DFT-PBE predicts that hexagonal CaTaTe₃ (P6₃/mmc) has a DOS within ~0.2 eV of EF of 0.488 states/eV per atom.

MACE-MPA-0 (machine-learned potential) gives Al2AsSb (P-4m2) (P222 order) an E − E(P4̄m2 ordering) of -0.002 meV per atom.

DFT-PBEsol gives a nanosheet of PbSb₂Te₄ a CBM depth below vacuum of 4.36 eV.

DFT-PBEsol gives tetragonal Ba₂HfZrO₆ (P4/mmm) a mean atomic volume of 14.5 Å³/atom.

DFT-PBEsol gives rhombohedral Al₆WO₁₂ (R3̄) a ΔEf of -2.83 eV/atom.

PBE+D3(BJ) gives orthorhombic Mo₂Se₃Te (Pmm2) a hole effective mass mh* harmonically averaged over directions of 1.120 m0.

SevenNet-l3i5 (machine-learned potential) predicts that rhombohedral CuBiO₂ (R3̄m) has an elastic stiffness c11 of 92.93 GPa, an elastic stiffness c12 of 192.5 GPa, an elastic stiffness c13 of 81.50 GPa, an elastic stiffness c33 of 126.3 GPa and an elastic stiffness c44 of -93.53 GPa.

MACE-MPA-0 (machine-learned potential) gives tetragonal BaCaHfTiO₆ (I4̄) (ε_biax = -4.5% in the (001) plane) a mean atomic volume of 12.5 Å³/atom.